{"formula": "VPt3", "sg": "No. 221", "case": "manganese on the vanadium site, 1 in every 8 substituted", "xc": "r²SCAN", "substitution energy [eV]": -0.3}
{"formula": "CaMgTaN3", "sg": "P21/m", "xc": "PET-MAD-S 1.6 (machine-learned potential)", "lowest optical phonon at the zone centre (negative if imaginary) [cm⁻¹]": 32.18}
{"formula": "YScIrZn", "sg": "F-43m", "case": "(110) surface, 9.5 Å film", "xc": "r²SCAN+SOC", "work function [eV]": 3.4}
{"formula": "CaGe2P2", "sg": "R-3m", "case": "Sb substituting for Ge, 1 in 14", "xc": "r²SCAN+rVV10", "density of states within about 0.4 eV of the Fermi level [states/eV per atom]": 0.184}
{"formula": "Pb3S2Se", "sg": "No. 11", "xc": "r²SCAN", "lattice constant a [Å]": 7.401, "lattice constant b [Å]": 4.272, "lattice constant c [Å]": 10.47, "density [g/cm³]": 7.672, "mean distance to the nearest neighbour [Å]": 3.004, "β of the conventional cell [°]": 90.05}
{"formula": "CaRhSi(100) slab", "sg": "No. 129", "case": "10.2 Å thick film", "xc": "LDA", "density of states within about 0.2 eV of the Fermi level [states/eV per atom]": 0.611}
{"formula": "Y2H2ClI3", "sg": "No. 156", "xc": "r²SCAN+D3(BJ)", "lattice constant a [Å]": 3.928, "lattice constant c [Å]": 14.86}
{"formula": "CrRhPtPd", "sg": "No. 6", "xc": "r²SCAN", "lattice constant a [Å]": 2.716, "lattice constant b [Å]": 2.716, "lattice constant c [Å]": 7.722}
{"formula": "Au2Cu3InSn6", "sg": "No. 8", "xc": "HSE", "density of states within about 0.4 eV of the Fermi level [states/eV per atom]": 0.298}
{"formula": "Nb7Rh", "sg": "No. 166", "case": "neutral hydrogen in an interstitial position, 32 atoms/cell", "xc": "LDA", "density of states within about 0.4 eV of the Fermi level [states/eV per atom]": 0.848}
{"formula": "Hg2As3Br(110) slab", "sg": "No. 15", "case": "12.1 Å thick film", "xc": "HSE", "remark": "doubtful: it includes the strain energy of another functional's geometry", "surface energy [J/m²]": 0.2}
{"formula": "InSb2Se", "sg": "No. 160", "case": "two-dimensional (2D) nanosheet, 1 monolayer", "xc": "r²SCAN", "remark": "doubtful", "work function [eV]": 5.5}
{"formula": "GaAl3N2P2(11-20) slab", "sg": "No. 156", "case": "5.2 Å thick film", "xc": "r²SCAN", "electron affinity [eV]": 3.9}
{"formula": "HfNb5C3N3", "sg": "P3m1", "case": "neutral C-on-N antisite (site 2 of 3), 48-atom cell, from the pure elements", "xc": "LAK", "remark": "doubtful: it includes the strain energy of another functional's geometry", "formation energy [eV]": 1.4}
{"formula": "K2PdF3Br", "sg": "No. 38", "xc": "GAM", "remark": "doubtful", "hole mass (harmonic mean over directions) [m_e]": 1.839}
{"formula": "MnS2", "sg": "P63mc", "xc": "r²SCAN+rVV10", "net magnetic moment [μB per atom]": 1.0}
{"formula": "RuCo2Al3(110) slab", "sg": "No. 123", "case": "4.1 Å thick film", "xc": "r²SCAN", "spin polarisation near the Fermi level [%]": -13.56}
{"formula": "ordered Sn0.1875Ge0.75Si0.0625", "sg": "No. 6", "case": "neutral germanium vacancy (site 3 of 12), 32-atom supercell, elemental reference states", "xc": "GGA-PBEsol", "formation energy [eV]": 1.4}
{"formula": "CrCu3Se4", "sg": "No. 215", "case": "iron on the chromium site, 1 in every 4 substituted", "xc": "HISS", "net spin moment of the cell [μB]": 6, "largest spin moment on one atom [μB]": 3.620}
{"formula": "AlB2-type USi2(11-20) slab", "case": "10.0 Å thick film", "observed": "USi2 (phase not stated): work function 3 eV (thermionic emission)", "xc": "PBEsol+SOC", "remark": "doubtful", "work function [eV]": 3.9}
{"formula": "Mg2CoWO6", "sg": "No. 146", "case": "neutral tungsten vacancy, 40-atom supercell, elemental reference states", "xc": "GGA-PBEsol", "formation energy [eV]": 7.1}
{"formula": "MnCr2WO8(100) slab", "sg": "No. 65", "case": "9.5 Å thick film", "xc": "r²SCAN", "remark": "not the ground state", "mean distance to the nearest neighbour [Å]": 1.869, "distance between the film's outermost nuclei [Å]": 8.944, "shortest distance between two atoms [Å]": 1.778}
{"formula": "In2GaAl3P6", "sg": "No. 6", "case": "germanium on the indium site (site 2 of 2), 1 in every 4 substituted", "xc": "r²SCAN", "lattice constant a [Å]": 6.894, "lattice constant b [Å]": 3.935, "lattice constant c [Å]": 9.649, "mean distance from the doped site to its 4 nearest neighbours [Å]": 2.438, "change in volume per atom [%]": -1.304}
{"formula": "Co2Al3Si", "sg": "No. 227", "xc": "HISS", "bulk modulus [GPa]": 181}